Computed values

DD-PBE0 on HSE06 geometries run on beta-gallia, aluminum-on-gallium substitution next to a lithium-on-gallium substitution (AlGa–LiGa), charge -1, spin 1/2, on the Ga site with 4 O at a mean 1.84 Å and the Ga site with 6 O at a mean 2.00 Å, about C1 symmetry, nucleus: Ga with 6 O at 1.92 to 2.09 Å, 2.01 Å from the atom with the most spin (remark: the isotropic part lacks core polarization) finished: Fermi contact term for ⁶⁹Ga = -67.2 MHz, dipolar hyperfine coupling T(⁶⁹Ga) (A∥ = A_iso + 2T) = -0.93 MHz
rev-vdW-DF2 run on CH₂(ad) → CH(ad) + H(ad) on Al/Ir-terminated IrAl(110) precovered with Al(CH₃) at 5.9 × 10¹⁴ cm⁻², 1.02 nm² cell (remark: this method missed its lab check on clean surfaces' barriers; the layer rearranges into a higher form than its reference, and a lower one may exist) finished: activation energy (Ea) relative to the adsorbed reactant state = 0.75 eV, ETS(covered) − ETS(clean), both relative to the gas phase = 1.01 eV
RPBE//rev-vdW-DF2 run on the reaction CH3N* → CH2N* + H* on Ni/Si-terminated NiSi(010) (axes b < a < c) (remark: the barrier may be too low, as DFT didn't follow the whole path) finished: activation energy (Ea) relative to the adsorbed reactant state = 1.40 eV
r2SCAN (VASP) run on boron arsenide [F4̄3m], C replacing B at the coherent twin interface with (111) twin plane, a rotation twin, charge +1 finished: Bader charge on C at the site closest to the fault plane = -1.0 e, d_min(C–As) at the site closest to the fault plane = 2.053 angstrom, distance of the C atom from its nominal position when occupying the site nearest the fault plane = 0.00 angstrom, Bader charge of C far from the fault = -1.0 e, shortest nearest-neighbour distance d(C–As) at a site remote from the fault = 2.054 angstrom, distance of the C atom from its ideal site in the bulk-like region far from the fault = 0.00 angstrom
PBEsol run on polar orthorhombic (Pca21) HfO2 with Y on 12.5% of the cation sites and compensating vacancies on 3.12% of the O sites, with the dopants filling adjacent cation planes in turn, normal to the polar phase's b axis, stress-free, Hf28Y4O62 cell (remark: not checked against measurements) finished: VRH bulk modulus = 203 GPa, GH = 93 GPa
RPBE//rev-vdW-DF2 run on NbSi₂(101̄2) surface reaction N(CH₃)₂* → CH₃NCH₂* + H* (Si-terminated slab, 13.7 at./nm² of preadsorbed Si), 1.53 nm² cell (remark: the layer has a lower arrangement that the search missed; the surface itself rearranges) finished: ETS(covered) − ETS(clean), both relative to the gas phase = -0.20 eV
LAK on r2SCAN geometries run on amorphous-phase In₂O₃, O atom (bonded to 3 In; 1.63 Å from the defect) at an O vacancy (charge +2; the missing O was bonded to 3 In; nearest metals In at 2.2 Å, In at 2.3 Å, In at 2.4 Å, In at 3.1 Å and In at 3.2 Å) (remark: such values missed their lab check; a learned potential made the glass) finished: ¹⁷O quadrupole coupling C_Q (eQV_zz/h) = 3.59 MHz
PBEsol run on p(2×2)-O on Ru(0001) at a quarter monolayer in hcp hollows, band of the Pt-C stretch of CH bonded to two C and Pt (mixed with the skeletal bend at CH bonded to two C and Pt; one mode per cell) at the reacting site after the step Pt(MeCp)Me3 → C9H15Pt* + H* (Pt(MeCp)Me3 dissociates at a C-H bond of the ring's methyl), 1.0 nm² cell (remark: not checked against measurements; the product may have lower forms) finished: IR band intensity per simulation cell (electric field along the surface normal) = 0.6 km/mol
r2SCAN+rVV10 on r2SCAN geometries run on Cl/Si(100)-(2×1) (two Cl per dimer, one on each atom), one impact of a neutral 5 eV H atom, incident along the normal, aimed at a point 0.1 Å from the highest Si atom, on a line that passes 0.75 Å from Cl 1.9 Å above the top and 0.10 Å from Si at the top, slab at 0 K, at the moment of the greatest force on the projectile (remark: not checked against measurements; one trajectory, not a mean) finished: potential energy U, with U = 0 for the slab at rest and the projectile infinitely far away = 3.91 eV
ωB97X-D3(BJ) run on transition state of the gas-phase ligand exchange Hf(N(CH3)2)4 + Si2H6 → HfH(N(CH3)2)3 + CH3N(CH3)SiH2SiH3, singlet path finished: incipient Si–N bond distance = 1.97 angstrom, Mayer bond index for the forming Si-N bond = 0.65
HSE06 run on magnesia [Fm3̄m], platinum-on-magnesium substitution (PtMg), net spin 2 μB at charge 0 and 1 μB at charge -1 (remark: such energies were too low in their lab check) finished: vertical emission energy for recombination of a conduction band electron with the defect in charge state 0 = 0.24 eV, vertical photoionization energy for electron emission from charge state -1 = 3.22 eV, vertical transition energy for radiative hole capture, initial charge state -1 = 3.32 eV, vertical absorption energy for exciting a valence band electron to the defect at charge 0 = 6.30 eV
HSE06 on r2SCAN geometries run on amorphous 1:3:2 indium-gallium-zinc oxide, In atom (bonded to 5 O; 3.29 Å from the defect) at interstitial H (charge +1; as a hydroxyl; nearest metals Ga at 2.4 Å, In at 2.5 Å, In at 2.5 Å, Zn at 2.7 Å and Ga at 2.9 Å) (remark: such values missed their lab check, which had only other elements; a learned potential made the glass) finished: ¹¹⁵In C_Q = 273 MHz